the reaction CF2O* → CF2* + O* on Ir(100)
functional: rev-vdW-DF2
length of the breaking O-C bond in the transition state: 1.98 Å
imaginary frequency of the transition state (magnitude, rigid slab): 402 cm⁻¹
net adsorbate charge at the transition state from Bader analysis: -0.77 e
zero-point energy correction to the forward activation energy: -0.04 eV